Computed values

[LAK] Sc2GaAlO6 (Cm): effective mass of electrons = 0.55 m_e